Computed values

Compound, Case, Functional, Remark, Result
"t-HfO2 (112) slab in vacuum (P42/nmc, 8 cation layers)", "Miller indices referred to a 3.6 × 3.6 × 5.2 Å cell, 3 HF adsorbed per 36 Å² surface cell on each side", r2SCAN+rVV10, not checked against measurements; it may have no barrier to the lower form; only metastable, "surface relaxation of the metal-layer spacing d_1,2 compared with the bulk crystal (first layer outermost, mean of both surfaces) -5.2 %; surface relaxation of the metal-layer spacing d_2,3 compared with the bulk crystal (first layer outermost, mean of both surfaces) 6.3 %; surface relaxation of the metal-layer spacing d_3,4 compared with the bulk crystal (first layer outermost, mean of both surfaces) -0.4 %; surface relaxation of the metal-layer spacing d_4,5 compared with the bulk crystal (first layer outermost, mean of both surfaces) 2.1 %"
the gas-phase silylation AlF3 + Si2H6 → Al(SiH3)F2 + SiH3F, -, ωB97M-V//ωB97X-D3(BJ), -, Eckart tunnelling correction κ for the highest-energy TS at 100 °C 1.1; Eckart tunnelling correction κ for the highest-energy TS at 200 °C 1; Eckart tunnelling correction κ for the highest-energy TS at 300 °C 1; Eckart tunnelling correction κ for the highest-energy TS at 400 °C 1